Simulation summary

When Au₅Pd₃Sn₈ (P-3m1, no. 164) (ε_biax = +1.5% in the (0001) plane, all other strains zero) is calculated with DFT-PBEsol, the D(E) averaged from about 0.4 eV below to about 0.4 eV above EF is 0.402 states/eV per atom, the strain-induced change in total energy is 6.262 meV/atom and the mean in-plane normal stress in the tension-positive convention is 3.034 GPa. When TiZr₂O₆ (Immm, no. 71) is calculated with rigid-ion Morse (force field), the cell volume per atom is 10.7 Å³ per atom. When Mo8N5 (P-4m2) is calculated with DFT (LDA), the D(E) averaged from about 0.4 eV below to about 0.4 eV above EF is 0.611 states/eV per atom. We ran DFT-PBE on tetragonal lead(II) titanate (P4mm, no. 99) and found that its lowest zone-center optical phonon frequency (negative if imaginary) is 94.90 cm-1, its relative permittivity εr (electronic contribution, averaged over directions) is 6.149 and its isotropically averaged refractive index n(λ → ∞) is 2.480. As measured, it has an electronic permittivity of 7 (300 K) and a refractive index of 2.75 (tetragonal, at 589 nm). When MnFe₂Ni₃ (P4/mmm, no. 123) (biaxial ε∥ = +0.5%, (001) plane) is calculated with DFT-PBE, the cell volume per atom is 11.3 Å³ per atom. We ran PET-OMat-S (machine-learned potential) on NdLaCrGa₆ (F-43m, no. 216) and found that its formation energy from the elements is -0.49 eV per atom. We ran PET-OMAD-S (machine-learned potential) on AgCu₁₁Al₄ (P-4m2, no. 115) and found that its formation energy from the elements is -0.17 eV per atom. We ran DFT (LDA) on TiVO₄ (I-4m2, no. 119) (biaxial ε∥ = +1.5%, (001) plane) and found that its D(E) averaged from about 0.2 eV below to about 0.2 eV above EF is 0.523 states/eV per atom, its spin polarization around the Fermi energy is 79.56 %, its largest atomic spin magnetic moment is 0.728 μ_B, its strain-induced change in total energy is 4.946 meV/atom and its mean in-plane normal stress in the tension-positive convention is 5.178 GPa. When NiAs-type PtSn is calculated with optB88-vdW, the lowest zone-center optical phonon frequency (negative if imaginary) is 63.59 cm-1. We ran optB88-vdW on cesium strontium chloride (Cm, no. 8) (remark: doubtful) and found that its electron effective mass is 0.40 m0. When LaCo₂GeSi (I4mm, no. 107) (biaxial ε∥ = -1.5%, (110) plane) is calculated with DFT-PBE, the D(E) averaged from about 0.2 eV below to about 0.2 eV above EF is 0.868 states/eV per atom, the strain-induced change in total energy is 5.514 meV/atom and the mean in-plane normal stress in the tension-positive convention is -3.294 GPa. We ran DFT-r2SCAN on PdNi₃SiGe₃ (Pm, no. 6) and found that its formation energy from the elements is -0.32 eV per atom.